{"compound": "beta1-Cu3Al", "space_group": "Fm-3m", "system": "Cr substituting for Cu (next to 4 Al and 4 Cu), 1 in 24", "method": "MACE-MPA-0 (machine-learned potential)", "substitution energy [eV]": 1.09}
{"compound": "La3Ni2Si3", "space_group": "Cmcm", "method": "GGA-PBEsol", "elastic Debye temperature [K]": 294.4}
{"compound": "MgSn5Te6", "space_group": "C2/m", "method": "HISS", "theoretical smallest direct gap [eV]": 0.749, "hole mass (harmonic mean over directions) [m_e]": 0.106}
{"compound": "YRuSi (010)", "space_group": "Pnma", "system": "6.4 Å thick film", "method": "GGA-PBEsol", "density of states within about 0.2 eV of the Fermi level [states/eV per atom]": 0.782}